First-principles data

MACE-MPA-0+D3(BJ) (machine-learned potential) predicts that ScBiO2Se (I4mm) has a C44 of 0.91 GPa and a Poisson's ratio (Hill) of 0.380.

MACE-MPA-0 (machine-learned potential) predicts that LuYCu6 (R-3m) has a C44 of 29.26 GPa, a Poisson's ratio (Hill) of 0.339, an aggregate compressional wave velocity VP of 3.857 km s⁻¹, a transverse wave speed cT in a polycrystalline solid of 1.902 km s⁻¹ and an elastic Debye temperature θD of 247.4 K.

DFT-r2SCAN predicts that LiPdCd2 (Fm-3m) (under 5 GPa) has a C44 of 62.02 GPa and a Poisson's ratio (Hill) of 0.377.

SevenNet-l3i5 (machine-learned potential) predicts that CdFeO2 (P4/mmm) has a C44 of 16.02 GPa, a Poisson's ratio (Hill) of 0.372, an aggregate compressional wave velocity VP of 5.274 km s⁻¹, a transverse wave speed cT in a polycrystalline solid of 2.377 km s⁻¹ and an elastic Debye temperature θD of 344.3 K.

PET-OMat-S (machine-learned potential) predicts that TlVCGe (R3m) has a C44 of 8.21 GPa, a Poisson's ratio (Hill) of 0.449, an aggregate compressional wave velocity VP of 2.771 km s⁻¹, a transverse wave speed cT in a polycrystalline solid of 0.842 km s⁻¹ and an elastic Debye temperature θD of 103.3 K.

SevenNet-0 (machine-learned potential) gives ordered Ti0.5Hf0.5C (R3m) a C44 of 32.66 GPa, a Poisson's ratio (Hill) of 0.411, an aggregate compressional wave velocity VP of 5.423 km s⁻¹, a transverse wave speed cT in a polycrystalline solid of 2.104 km s⁻¹ and an elastic Debye temperature θD of 290.2 K.

SevenNet-0 (machine-learned potential) gives Co3Cu4Pt (P3m1) a C44 of 30.84 GPa.

DFT-r2SCAN gives YGa3 (Pm-3m) (lattice parameters set to YAl3 values) a C44 of 41.85 GPa, a Poisson's ratio (Hill) of 0.258, an aggregate compressional wave velocity VP of 4.497 km s⁻¹, a transverse wave speed cT in a polycrystalline solid of 2.570 km s⁻¹ and an elastic Debye temperature θD of 318.0 K.

CHGNet 0.3.0 (machine-learned potential) gives MgCd2HgO4 (R3m) a C44 of 16.64 GPa, a Poisson's ratio (Hill) of 0.416, an aggregate compressional wave velocity VP of 4.134 km s⁻¹, a transverse wave speed cT in a polycrystalline solid of 1.567 km s⁻¹ and an elastic Debye temperature θD of 208.8 K.

PET-OMat-S (machine-learned potential) predicts that MgY4ScRu2 (R-3m) has a C44 of 11.50 GPa, a Poisson's ratio (Hill) of 0.421, an aggregate compressional wave velocity VP of 3.839 km s⁻¹, a transverse wave speed cT in a polycrystalline solid of 1.414 km s⁻¹ and an elastic Debye temperature θD of 168.5 K.

DFT-PBEsol predicts that stannite Cu2ZnGeTe4 has a C44 of 33.01 GPa, a Poisson's ratio (Hill) of 0.313, an aggregate compressional wave velocity VP of 3.814 km s⁻¹, a transverse wave speed cT in a polycrystalline solid of 1.990 km s⁻¹ and an elastic Debye temperature θD of 222.1 K.

PET-MAD-S 1.6 (machine-learned potential) predicts that Al5GaSb6 (P31m) has a C44 of 22.18 GPa, a Poisson's ratio (Hill) of 0.271, a calculated Vickers hardness (empirical relation) of 4.195 GPa, an aggregate compressional wave velocity VP of 4.483 km s⁻¹, a transverse wave speed cT in a polycrystalline solid of 2.514 km s⁻¹ and an elastic Debye temperature θD of 269.8 K.